gaseous Sc(vinyl)Cl2⁻ (doublet, rearranged, anion of: dichloro(vinyl)scandium) was studied in ωB97X-D3(BJ), where its Hirshfeld charge on the Sc atom equals 0.23 e, its Hirshfeld charge on each Cl atom equals -0.40 e, its Hirshfeld spin population on the Sc atom equals 0.93 and its Hirshfeld spin population on each Cl atom equals 0.02. gaseous ScCl2(OiPr)⁺ (doublet, cation of: dichloro(isopropoxo)scandium) was studied in ωB97X-D3(BJ), where its Hirshfeld charge on the Sc atom equals 0.85 e, its Hirshfeld charge on each Cl atom equals -0.15 e, its Hirshfeld charge on the isopropoxo ligand equals 0.46 e, its Hirshfeld spin population on the Sc atom equals 0.01, its Hirshfeld spin population on each Cl atom equals 0.01 and its Hirshfeld spin population on the isopropoxo ligand equals 0.96. Within ωB97X-D3(BJ), gaseous ScOF (name: fluorooxoscandium) is found to have a Hirshfeld charge on the Sc atom of 0.96 e, a Hirshfeld charge on the O atom of -0.58 e and a Hirshfeld charge on the F atom of -0.39 e. Within ωB97X-D3(BJ), gaseous ScCl2(NHMe) (name: dichloro(methylamido)scandium) is found to have a Hirshfeld charge on the Sc atom of 0.70 e, a Hirshfeld charge on each Cl atom of -0.28 e and a Hirshfeld charge on the methylamido ligand of -0.15 e. Within ωB97X-D3(BJ), gaseous Sc(OH)⁻ (doublet, anion of: hydroxoscandium) is found to have a Hirshfeld charge on the Sc atom of -0.63 e, a Hirshfeld charge on the hydroxo ligand of -0.37 e, a Hirshfeld spin population on the Sc atom of 0.99 and a Hirshfeld spin population on the hydroxo ligand of 0.01. Within ωB97X-D3(BJ), gaseous Sc(SiH3)Cl2 (name: dichloro(silyl)scandium) is found to have a Hirshfeld charge on the Sc atom of 0.65 e, a Hirshfeld charge on the silyl ligand of -0.17 e and a Hirshfeld charge on each Cl atom of -0.24 e. Within ωB97X-D3(BJ), gaseous ScMe2 (name: dimethylscandium) is found to have a Hirshfeld charge on the Sc atom of 0.56 e, a Hirshfeld charge on each methyl ligand of -0.28 e, a Hirshfeld spin population on the Sc atom of 0.95 and a Hirshfeld spin population on each methyl ligand of 0.02. gaseous Sc(OMe)2 (name: dimethoxoscandium) was studied in ωB97X-D3(BJ), where its Hirshfeld charge on the Sc atom equals 0.55 e, its Hirshfeld charge on each methoxo ligand equals -0.28 e, its Hirshfeld spin population on the Sc atom equals 0.96 and its Hirshfeld spin population on each methoxo ligand equals 0.02.